First-principles data

B5 F6 N5 Na1 P1 (P1, #1) | r2SCAN+rVV10 | E_f -2.08 eV atom⁻¹
neodymium bismuth oxide (Nd2BiO2) (I4/mmm, #139) | r2SCAN meta-GGA | transparency bandwidth above the lowest plasmon energy 0.48 eV | width of the hyperbolic energy window 1.80 eV | metric chroma (C*) 46 | color coordinate L* 54 | a* value 46 | b* component in CIE L*a*b* color space 8
bismuth manganese oxide (Bi2MnO4) (P21/c, #14), temperature: 300 | HSE06 hybrid DFT | fraction of the scattering of heat-carrying phonons arising from four-phonon (4ph) processes in an HSE06 Boltzmann transport calculation at room temperature 13.0 % | thermal-conductivity-weighted median phonon mean free path at room temperature from HSE06 BTE calculations 14.1 nm
potassium strontium oxide (K13Sr6O6) (P4/mmm, #123) | r2SCAN meta-GGA | cell volume per atom 48.2 Å³/atom
copper rhodium oxide (CuRhO2) (P63/mmc, #194), temperature: 500 | r2SCAN+U | κ_L along c at 500 K (r2SCAN+U, phonon BTE) 40.04 W/(m K)
iron platinum antimonide (FePtSb6) (C2/m, #12), temperature: 300, grain: 50 | Boltzmann equation in PET-MAD, on a structure that the potential relaxed and DFT didn't | κ_l,avg (grain size 50 nm, 300 K, MLIP-BTE) 2.43 W/(m K)
mercury zinc gold oxide (Hg3ZnAu8O16) (C2, #5) | r2SCAN+rVV10 | cell volume per atom 12.7 Å³/atom
La5Bi3Al8O24 (R3) | r2SCAN meta-GGA | E_f -3.10 eV atom⁻¹
magnesium scandium sulfide (MgSc6S8) (Fm-3m, #225) | r2SCAN+rVV10 | cell volume per atom 18.5 Å³/atom
cesium nickel telluride (CsNiTe) (Pnma, #62) | r2SCAN meta-GGA | shear modulus μ 10 GPa | Young's modulus of elasticity 26 GPa
F8 N3 O5 Ti8 (Pmmm, #47) | r2SCAN meta-GGA | cell volume per atom 10.7 Å³/atom
TlInS2-II (R-3m, #166) | r2SCAN+rVV10 | E_f -0.71 eV atom⁻¹